{"formula": "Sc3CrHf3N8", "sg": "R-3m", "xc": "hybrid DFT (HSE06)", "density of states within about 0.4 eV of the Fermi level [states/eV per atom]": 0.087, "spin polarisation near the Fermi level [%]": 81.81, "largest spin moment on one atom [μB]": 2.734}
{"formula": "ZrTeSe4", "sg": "C2/m", "case": "+1.5% (100) biaxial strain", "xc": "PET-OMat-S+D3(BJ) (machine-learned potential)", "volume [Å³ per atom]": 26.3}
{"formula": "A15 Ta3Sn", "xc": "LAK", "density of states within about 0.2 eV of the Fermi level [states/eV per atom]": 0.983}
{"formula": "Pt7Ni", "sg": "Fm-3m", "case": "-1% uniaxial strain along [111]", "xc": "DFT (r2SCAN)", "remark": "doubtful", "energy relative to the unstrained cell [meV/atom]": 1.290, "uniaxial stress, positive in tension [GPa]": -2.658}
{"formula": "TiNbRh6In4", "sg": "Cmmm", "xc": "DFT (r2SCAN)", "density of states within about 0.4 eV of the Fermi level [states/eV per atom]": 0.631}
{"formula": "C2H5N11O2", "sg": "P-1", "xc": "r2SCAN+D3(BJ)", "theoretical band gap [eV]": 2.23}
{"formula": "CsH3Cd2S2O10", "sg": "C2/m", "case": "fixed CsH3Cu2S2O10 cell", "xc": "DFT (r2SCAN)", "bulk modulus [GPa]": 38}
{"formula": "Ba3ZrTi2O9", "sg": "Amm2", "case": "+1% (001) biaxial strain", "xc": "GW (G0W0@r2SCAN)", "theoretical smallest direct gap [eV]": 3.687}